Computed values

When the reaction Ru(tmm)(CO)3 → Ru(tmm)(CO)2* + CO* (Ru(tmm)(CO)3 = tricarbonyl(trimethylenemethane)ruthenium) at a full inhibitor layer of CF3C2H4SH (bound by CF3C2H4SH → C3H4SF3* + ½ H2; 5.6 per nm²), less one molecule per cell, on bare TiN(100) (1.78 nm² cell, gas at 10 Pa) is calculated with transition-state theory on optB88-vdW//r2SCAN+rVV10 (remark: not checked against measurements; a structure isn't fully relaxed; from a constrained structure, not a true saddle; with estimated vibrations), the log10 γ (γ = reaction probability per collision) at 250 °C is -30.6.